| Compound | Space group | Functional | Remark | Enthalpy of mixing ΔH_mix from the R-3 end members BiI3 and SbI3 [meV atom⁻¹] |
|---|---|---|---|---|
| BiSbI6 | R3 | LDA | doubtful: it includes the strain energy of another functional's geometry | 0.372 |